First-principles data

| Formula | Space group | System | Theory | Conductivity mass with 10¹⁸ electrons per cm³ at 300 K [mₑ] | Peak power factor with electrons at 300 K for 10 fs [μW/(cm K²)] | Peak power factor with electrons at 300 K for 10 fs along the best axis [μW/(cm K²)] | Conductivity mass with 10¹⁸ holes per cm³ at 300 K [mₑ] | Peak power factor with holes at 300 K for 10 fs [μW/(cm K²)] | Peak power factor with holes at 300 K for 10 fs along the best axis [μW/(cm K²)] |
|---|---|---|---|---|---|---|---|---|---|
| SrCaSn | Pnma | temperature: 300, doping: 18 | r²SCAN with spin-orbit coupling | 0.26 | 3.5 | 9.5 | 0.58 | 5.3 | 11.8 |